DFT results

According to HSE12s+SOC, N(O) in a sheet of OsTlOCl4 (1-in-4 replacement) has a workfunction of 7.11 eV.
At the HSE06 level, the (010) surface of triclinic HfZr3Nb [P-1] (slab thickness = 7.0 Å) shows a calculated band-gap energy of 0.00 eV.
According to HSE06, V(Fe)× in cubic Nb6FeRh [Pm-3] (supercell size: 32 atoms, reference: pure elements) (remark: doubtful: it includes the strain energy of another functional's geometry) has a defect formation enthalpy ΔHf of 1.94 eV.
According to GGA-PBEsol, the (100) surface of SrMg2Ag4 [I4/mmm] (14.3 Å film) has a workfunction of 3.95 eV.
According to GGA-PBEsol, Br(P) in orthorhombic tungsten phosphide (1-in-16 replacement) has a density of states N(E) averaged over approximately EF ± 0.4 eV of 0.520 states/eV per atom.
According to r²SCAN, the (110) surface of YNb2Ru3 [P4/mmm] (6.7 Å film) has an average nearest-neighbor distance of 2.679 angstrom, an extent of the slab's atomic coordinates along the surface normal of 5.337 angstrom and a minimum atomic pair distance r_min of 2.527 angstrom.
At the r2SCAN+SOC level, Zn(Pd) (13-fold site) in orthorhombic Pd3Au2Al [Cmmm] (16.7% Zn doping) shows a density of states N(E) averaged over approximately EF ± 0.4 eV of 0.289 states/eV per atom.
At the SevenNet-l3i5 (machine-learned potential) level, Co7Ga3 [C2/m] shows an incompressibility of 183 GPa.
According to GGA-PBEsol, Ag(Au) in tetragonal Be12Au [I4/mmm] (1-in-4 replacement) has a density of states N(E) averaged over approximately EF ± 0.4 eV of 0.240 states/eV per atom.
According to GGA-PBEsol, the (101) surface of BaMgCu [P4/nmm] (7.8 Å film) has a density of states N(E) averaged over approximately EF ± 0.2 eV of 0.681 states/eV per atom.
According to LDA+U, N(O) (2-fold site) in trigonal CsFeS2O8 [P-3] (12.5% N doping) (remark: not the ground state) has a total magnetic moment per cell of 4 μ_B and a highest spin moment of any atom of 4.122 μ_B.
At the r2SCAN+D3(BJ)-ATM level, As(O) in geikielite (magnesium titanate) [R-3] (1-in-24 replacement) shows a total magnetic moment per cell of 1 μ_B and a highest spin moment of any atom of 0.399 μ_B.
According to r²SCAN, S(Se) in tetragonal La5CSe4 [I4] (1-in-12 replacement) has an energy of substitution of -0.36 eV.
At the r²SCAN level, the (11-20) surface of rhombohedral Fe2Ni5 [R-3m] (slab thickness = 6.1 Å) shows a density of states N(E) averaged over approximately EF ± 0.2 eV of 0.950 states/eV per atom, a spin polarization P close to the Fermi level of -67.02 % and a highest spin moment of any atom of 3.248 μ_B.
At the LDA level, the (100) surface of tetragonal UNi2As2 [P4/nmm] (slab thickness = 8.3 Å) shows a workfunction of 4.43 eV.
According to GGA-PBEsol, V(N)× (next to 4 Cr and 2 Ti) in tetragonal CrTi3C2N2 [P4mm] (periodic cell with 32 atoms) has a density of states N(E) averaged over approximately EF ± 0.4 eV of 0.356 states/eV per atom, a total magnetic moment per cell of 0.000 μ_B and a highest spin moment of any atom of 1.905 μ_B.